We ran B3LYP-D4/C-PCM on the third transition state in the aqueous cleavage of the Si-C bond of SiF3-CH2Si(OH)3 (a cluster model of SiC or SiCO) by HF2⁻ (3 further explicit waters, etchant at 1 mol/L, associative path; at this point: Si-C breaks and 3 H transfers) and found that its Si–C(leaving group) distance is 2.259 Å and its magnitude of the imaginary wavenumber is 1314 cm^-1.

When the product complex for the gas-phase ligand-exchange reaction Co(CH₂CHCH₂)(CO)₃ + SiH(CH₃)₃ → CoH(CO)₃ + Si(CH₂CHCH₂)(CH₃)₃ (singlet spin state) is calculated with ωB97X-D3(BJ), the Si-C bond distance (bond that forms during the reaction) is 1.89 Å and the Mayer bond order (MBO) of the Si–C bond created during the reaction is 1.03.

We ran B3LYP-D4/C-PCM on the first intermediate in the aqueous cleavage of the Si-C bond of SiF3-CH2Si(OH)3 (a cluster model of SiC or SiCO) by F⁻ (3 further explicit waters, etchant at 1 mol/L, associative path; at this point: adduct) and found that its Si–C(leaving group) distance is 1.875 Å, its length of the new Si-O bond is 1.691 Å and its entering group–reaction centre–leaving group bond angle is 126 °.

When the second transition state in the aqueous cleavage of the Si-C bond of SiF3-CH2CH2SiH3 (a cluster model of SiC or SiCO) by OH⁻ (3 further explicit waters, etchant at 1 mol/L, associative path; at this point: Si-O forms, Si-C breaks and H transfer) is calculated with B3LYP-D4/C-PCM, the Si–C(leaving group) distance is 2.230 Å, the magnitude of the imaginary wavenumber is 1474 cm^-1, the d(Si–O) of the forming bond is 1.869 Å and the angle between the forming bond and the leaving-group bond is 78 °.